DFT results

[r²SCAN molecular dynamics] α-cristobalite SiO₂(101) with 4.9 F per square nanometre, onto which 0.6 HF per square nanometre were added, recoil ejection of H from the surface, outward normal impulse on an outermost hydrogen atom bound to 1 surface oxygen atom, recoil energy 6.58 eV, one trajectory in a 1.63 nm² simulation cell at 0 K: kinetic energy of H along the surface normal at t = 1.6 fs = 4.62 eV, kinetic energy of H along the surface normal at t = 3.65 fs = 2.01 eV, kinetic energy of H along the surface normal at t = 6.97 fs = 0.80 eV, kinetic energy of H along the surface normal at t = 11.71 fs = 0.40 eV, kinetic energy of H along the surface normal at t = 17.71 fs = 0.29 eV
[r²SCAN molecular dynamics] rearranged form of amorphous HfO2 with F, then modified (added HF: 0.8 per nm²), recoil ejection of H from the surface, one trajectory with 7.959 eV imparted along the outward normal to H lying 2.64 Å below the uppermost atom and held to the surface by 1 H-O bond, 1.19 nm² surface cell at 0 K (remark: a learned potential made the glass): kinetic energy of H along the surface normal at t = 1.39 fs = 7.71 eV, kinetic energy of H along the surface normal at t = 2.85 fs = 5.98 eV, kinetic energy of H along the surface normal at t = 4.53 fs = 3.66 eV, kinetic energy of H along the surface normal at t = 6.55 fs = 2.10 eV, kinetic energy of H along the surface normal at t = 9.23 fs = 1.36 eV, kinetic energy of H along the surface normal at t = 12.5 fs = 0.93 eV
[r²SCAN molecular dynamics] hydrogen-terminated Si₀.₅Ge₀.₅ (100)-(2×1) with singly capped dimer atoms, modified by adding 2.4 × 10¹⁴ cm⁻² of HF, recoil ejection of H from the surface, one trajectory with 3.349 eV imparted along the outward normal to H lying 1.66 Å below the uppermost atom and held to the surface by 1 H-Ge bond, 1.22 nm² surface cell at 0 K: kinetic energy of H along the surface normal at t = 2.25 fs = 2.32 eV, kinetic energy of H along the surface normal at t = 5.24 fs = 1.01 eV, kinetic energy of H along the surface normal at t = 9.71 fs = 0.45 eV, kinetic energy of H along the surface normal at t = 16.05 fs = 0.22 eV, kinetic energy of H along the surface normal at t = 24.2 fs = 0.14 eV